Simulation summary

NiAlBO4 (space group Pnma) | r2SCAN+U | largest atomic moment: 1.71 μB | magnetisation: 0.00 T | lead of parallel spins over the best other order: -4 meV per magnetic atom
MgVSiO4 (space group P4122) | r2SCAN | largest atomic moment: 2.07 μB | magnetisation: 0.00 T | lead of parallel spins over the best other order: -290 meV per magnetic atom
hexagonal Al3FeHf2 (space group P63/mmc) | r2SCAN | largest atomic moment: 2.42 μB | magnetisation: 0.00 T | size of the spin polarisation at Fermi level: 0.00 % | lead of parallel spins over the best other order: -111 meV per magnetic atom
tetragonal Nb2La3Ge2 (space group P4/mmm) | r2SCAN | largest atomic moment: 0.52 μB | magnetisation: 0.00 T | size of the spin polarisation at Fermi level: 0.00 % | lead of parallel spins over the best other order: -18 meV per magnetic atom
LaYIrO5 (space group C2/m) | r2SCAN | largest atomic moment: 0.86 μB | magnetisation: 0.00 T | lead of parallel spins over the best other order: -35.6 meV per magnetic atom
monoclinic Zn3CrP4 (space group C2/m) | r2SCAN+rVV10 | largest atomic moment: 2.08 μB | magnetisation: 0.00 T | size of the spin polarisation at Fermi level: 0.00 % | lead of parallel spins over the best other order: -28 meV per magnetic atom
monoclinic SnFeLaO5 (space group P21) | r2SCAN+U+rVV10 | largest atomic moment: 3.97 μB | magnetisation: 0.00 T | lead of parallel spins over the best other order: -86 meV per magnetic atom
cubic Fe3MnC (space group Pm-3m) | OFR2 | largest atomic moment: 3.61 μB | magnetisation: 0.72 T | size of the spin polarisation at Fermi level: 29 % | lead of parallel spins over the best other order: 114 meV per magnetic atom
ScTi3O6 (space group C2/c) | r2SCAN+U | largest atomic moment: 0.71 μB | magnetisation: 0.00 T | lead of parallel spins over the best other order: -3 meV per magnetic atom
Ag4RuO5 (space group P2/c) | r2SCAN | largest atomic moment: 1.25 μB | magnetisation: 0.00 T | lead of parallel spins over the best other order: -43 meV per magnetic atom
Ca2MnTc3O9 (space group Pnma) | r2SCAN+U | largest atomic moment: 4.22 μB | magnetisation: 0.00 T | lead of parallel spins over the best other order: -189 meV per magnetic atom
MgScCl4 (space group P2/m) | r2SCAN+rVV10 | largest atomic moment: 0.59 μB | magnetisation: 0.00 T | lead of parallel spins over the best other order: -4 meV per magnetic atom
tetragonal CuCoMg (space group P-4m2) | r2SCAN | largest atomic moment: 1.79 μB | magnetisation: 0.44 T | size of the spin polarisation at Fermi level: 45 % | lead of parallel spins over the best other order: 12 meV per magnetic atom
triclinic RuPoBr6 (space group P-1) | r2SCAN+rVV10 | largest atomic moment: 1.16 μB | magnetisation: 0.00 T | lead of parallel spins over the best other order: -5 meV per magnetic atom
monoclinic V2TiO6 (space group C2/m) | r2SCAN+U | largest atomic moment: 0.78 μB | magnetisation: 0.00 T | lead of parallel spins over the best other order: -2 meV per magnetic atom
YSc5Fe10Be2 (space group Imm2) | r2SCAN (remark: the magnetic order is undecided) | largest atomic moment: 2.49 μB | magnetisation: 0.73 T | size of the spin polarisation at Fermi level: 36 % | lead of parallel spins over the best other order: 4 meV per magnetic atom
orthorhombic ZrCu2O4 (space group Imma) | r2SCAN | largest atomic moment: 0.71 μB | magnetisation: 0.29 T | size of the spin polarisation at Fermi level: 99 % | lead of parallel spins over the best other order: 10 meV per magnetic atom
monoclinic PtSc4Si4 (space group C2/m) | r2SCAN (remark: the magnetic order is undecided) | largest atomic moment: 0.07 μB | magnetisation: 0.02 T | size of the spin polarisation at Fermi level: 6 % | lead of parallel spins over the best other order: 2 meV per magnetic atom
monoclinic Fe2Mn2Ho2Si2BC (space group C2/m) | r2SCAN (remark: 4f moments left out) | largest atomic moment: 2.28 μB | magnetisation: 0.00 T | size of the spin polarisation at Fermi level: 0.00 % | lead of parallel spins over the best other order: -35 meV per magnetic atom
monoclinic WO2 (space group P21/c) | r2SCAN+U | largest atomic moment: 0.62 μB | magnetisation: 0.00 T
orthorhombic Al2Ir4FeB (space group Amm2) | r2SCAN (remark: the magnetic order is undecided) | largest atomic moment: 3.41 μB | magnetisation: 0.48 T | size of the spin polarisation at Fermi level: 2 % | lead of parallel spins over the best other order: 1 meV per magnetic atom
tetragonal Ni4Fe5SrSi4 (space group I4/mcm) | r2SCAN | largest atomic moment: 2.59 μB | magnetisation: 0.00 T | size of the spin polarisation at Fermi level: 0.00 % | lead of parallel spins over the best other order: -14 meV per magnetic atom
orthorhombic ZnMn2Sb2 (space group Amm2) | r2SCAN | largest atomic moment: 4.10 μB | magnetisation: 0.00 T | size of the spin polarisation at Fermi level: 0.00 % | lead of parallel spins over the best other order: -20 meV per magnetic atom
LiVPO4 (space group Pnma) | r2SCAN+U | largest atomic moment: 2.28 μB | magnetisation: 0.00 T | lead of parallel spins over the best other order: -4 meV per magnetic atom
rhombohedral Ga4Co2Mn (space group R-3m) | r2SCAN | largest atomic moment: 3.29 μB | magnetisation: 0.00 T | size of the spin polarisation at Fermi level: 0.00 % | lead of parallel spins over the best other order: -22 meV per magnetic atom
LaCuRe2O6 (space group R32) | HSE06 | largest atomic moment: 1.29 μB | magnetisation: 0.00 T | lead of parallel spins over the best other order: -358 meV per magnetic atom
trigonal MnNb2C2 (space group P-3m1) | r2SCAN | largest atomic moment: 2.80 μB | magnetisation: 0.54 T | size of the spin polarisation at Fermi level: 9 % | lead of parallel spins over the best other order: 25 meV per magnetic atom
cubic Cm2AgAl (space group Fm-3m) | r2SCAN | largest atomic moment: 7.05 μB | magnetisation: 1.76 T | size of the spin polarisation at Fermi level: 11 % | lead of parallel spins over the best other order: 5.1 meV per magnetic atom
tetragonal Al2Fe3 (space group I41/amd) | r2SCAN (remark: the magnetic order is undecided) | largest atomic moment: 2.70 μB | lead of parallel spins over the best other order: -1 meV per magnetic atom
Zn2FeScO5 (space group P63/mmc) | r2SCAN+U | largest atomic moment: 3.76 μB | magnetisation: 0.00 T | lead of parallel spins over the best other order: -237 meV per magnetic atom
CuTaF8 (space group Cmcm) | r2SCAN+rVV10 (remark: the magnetic order is undecided) | largest atomic moment: 1.21 μB | magnetisation: 0.17 T | lead of parallel spins over the best other order: 0.0 meV per magnetic atom
Sc2Ge (space group I4/mmm) | r2SCAN | largest atomic moment: 0.47 μB | magnetisation: 0.08 T | size of the spin polarisation at Fermi level: 17 % | lead of parallel spins over the best other order: 8 meV per magnetic atom